DFT results

Crystal, Space group, Case, Method, Remark, Result, measured
Ga3PAs2, Imm2, "(010) surface, 17.8 Å film", RPBE+D3, -, ionization energy 4.92 eV, -
PtNiGeSi, #31, "(100) surface plane, 3.5 Å thin film", DFT-PBE, -, density of states within about 0.2 eV of the Fermi level 0.646 states/eV per atom, -
Ga2Al3NP4, Cm, -, DFT-PBE, doubtful, mean electron effective mass 0.19 m_e, -
fcc Co, -, "(001) surface plane, 10.4 Å thin film", EAM (force field), -, surface energy 2.45 J/m2, "Co (Fm-3m): mean surface energy 2.282 J/m² (high temperature, near melting point)"
B2NAs, P-4m2, "neutral As-on-N antisite, 32-atom cell, from the pure elements", PET-OMat-S (machine-learned potential), -, formation energy 0.14 eV, -
Zr2V2S3Se5, -, sheet, DFT-PBEsol, -, work function 5.42 eV, -
WTeS, #12, "sheet, 2L", PBE+D3(BJ), -, electron affinity 3.68 eV, -
δ-WN, P-6m2, -, DFT-r2SCAN, -, density of states within about 0.2 eV of the Fermi level 0.500 states/eV per atom; mean Fermi velocity 7.246 10⁵ m/s, -
ordered Al0.75Ga0.25As, #215, -, GFN1-xTB (tight binding), -, transverse speed of sound in a polycrystal 2.591 km/s; elastic Debye temperature 306.9 K, -
ordered Sn0.2Si0.8C, #156, "N at the C position (site 3 of 5), on 1 of 15 sublattice sites", HSEsol, doubtful, net spin moment of the cell 0.500 μB; largest spin moment on one atom 0.020 μB, -
ordered Zr0.5Ti0.5SeTe, #6, "P at the Se position (next to 2 Ti and 1 Zr), on 1 of 8 sublattice sites", optB88-vdW, -, density of states within about 0.4 eV of the Fermi level 0.319 states/eV per atom, -
ordered Hf0.5Ti0.25Zr0.25O2, #111, -, DFT-HSE06, -, calculated band gap 5.12 eV, -